Simulation summary

ReMoS4 (No. 164), at 4 GPa
functional: r2SCAN
remark: doubtful
density of states N(E) averaged over approximately EF ± 0.4 eV: 0.406 states/eV per atom

SnSTe (No. 156), +3% uniaxial strain along [0001], other dimensions held
functional: r2SCAN
density of states N(E) averaged over approximately EF ± 0.4 eV: 0.268 states/eV per atom

Ti2SSe3 (P-3m1), P-3m1 order with 12% unlike pairs
functional: vdW-DF-C09
density of states N(E) averaged over approximately EF ± 0.4 eV: 0.301 states/eV per atom
total energy with respect to the P3m1-ordered phase: 0.383 meV atom⁻¹

CuIrMn2 (No. 12)
functional: PBE
remark: doubtful: the average over energy may be far from the value at the Fermi level itself, and can even change the other way
density of states N(E) averaged over approximately EF ± 0.4 eV: 1.022 states/eV per atom

Sn4LiNaO6 (No. 164)
functional: PBE
density of states N(E) averaged over approximately EF ± 0.4 eV: 0.255 states/eV per atom

ThB12 (No. 225)
functional: PBEsol
density of states N(E) averaged over approximately EF ± 0.4 eV: 0.129 states/eV per atom

CoAl5 (R-3c)
functional: LDA
density of states N(E) averaged over approximately EF ± 0.4 eV: 0.543 states/eV per atom
shear modulus (VRH average): 24.74 GPa
VRH-averaged elastic modulus E: 69.62 GPa
second-order elastic constant C11: 202.1 GPa
second-order elastic constant C12: 91.82 GPa
second-order elastic constant C13: 92.70 GPa

NiCdSeTe (No. 8)
functional: r2SCAN
density of states N(E) averaged over approximately EF ± 0.4 eV: 0.718 states/eV per atom

ordered PdTe0.5Se1.5 (No. 4), +1% uniaxial strain along [001]
functional: PBEsol
density of states N(E) averaged over approximately EF ± 0.4 eV: 0.562 states/eV per atom
strain energy: 0.326 meV atom⁻¹
uniaxial stress σ (positive in tension): 0.535 GPa

W2VTaS8 (No. 25)
functional: LDA
density of states N(E) averaged over approximately EF ± 0.4 eV: 0.368 states/eV per atom
maximum spin magnetic moment on a single atom: 0.003 μB

Hf3Ti4N7 (Immm), +2.4% shear strain between [100] and [010]
functional: PBE
density of states N(E) averaged over approximately EF ± 0.4 eV: 0.389 states/eV per atom
strain energy: 2.780 meV atom⁻¹
τ: 3.502 GPa

W2Nb2S5Se3 (No. 156)
functional: GFN1-xTB (tight binding)
density of states N(E) averaged over approximately EF ± 0.4 eV: 0.526 states/eV per atom

ReMoW2S8 (No. 25), +1.5% biaxial strain in the (010) plane, other dimensions held
functional: PBE+D3(BJ)
density of states N(E) averaged over approximately EF ± 0.4 eV: 0.240 states/eV per atom

CrCa3N3 (No. 176), at 5 GPa
functional: PBE
remark: doubtful
density of states N(E) averaged over approximately EF ± 0.4 eV: 0.421 states/eV per atom
spin polarization near EF: 37.72 %

Sn3Ag2Au3Pt4 (No. 164), at 6 GPa
functional: optB88-vdW
density of states N(E) averaged over approximately EF ± 0.4 eV: 0.385 states/eV per atom

NbV2TiO8 (No. 12)
functional: r2SCAN
density of states N(E) averaged over approximately EF ± 0.4 eV: 0.355 states/eV per atom
spin polarization near EF: 98.65 %
maximum spin magnetic moment on a single atom: 1.422 μB

Ru2W3Si10 (No. 12)
functional: PBE
density of states N(E) averaged over approximately EF ± 0.4 eV: 0.215 states/eV per atom

ordered Sb2Se0.75Te0.25 (No. 156), -3.6% biaxial strain in the (0001) plane
functional: PBE
density of states N(E) averaged over approximately EF ± 0.4 eV: 0.414 states/eV per atom
strain energy: 16.97 meV atom⁻¹
mean in-plane stress σ∥ (positive = tensile): -2.622 GPa

Ti4Nb5HfSi6 (No. 38), on the lattice of HfZr5Ti4Si6
functional: PBE
density of states N(E) averaged over approximately EF ± 0.4 eV: 0.908 states/eV per atom

AlZnCuMn (No. 99)
functional: MS2
density of states N(E) averaged over approximately EF ± 0.4 eV: 0.409 states/eV per atom
spin polarization near EF: -22.11 %
maximum spin magnetic moment on a single atom: 2.960 μB

BaW6O18 (P6mm), -3% biaxial strain in the (0001) plane
functional: r2SCAN
density of states N(E) averaged over approximately EF ± 0.4 eV: 0.131 states/eV per atom

Bi4Pd4Hf2SrBa (No. 160)
functional: PBE
remark: doubtful
density of states N(E) averaged over approximately EF ± 0.4 eV: 0.248 states/eV per atom

Mn2Ti Laves phase, +2% biaxial strain in the (0001) plane, other dimensions held
functional: PBEsol
density of states N(E) averaged over approximately EF ± 0.4 eV: 1.352 states/eV per atom
mean in-plane stress σ∥ (positive = tensile): 9.833 GPa

W2Nb2S5TeSe2 (No. 6)
functional: LDA
density of states N(E) averaged over approximately EF ± 0.4 eV: 0.347 states/eV per atom